| formula | symmetry | theory | crystal density [g/cm3] | energy relative to competing phases [meV atom⁻¹] | cohesive energy Ec [eV atom⁻¹] |
|---|---|---|---|---|---|
| rhombohedral FeIn2Se3S | No. 160 | r2SCAN+rVV10 | 5.17 | 61 | 3.63 |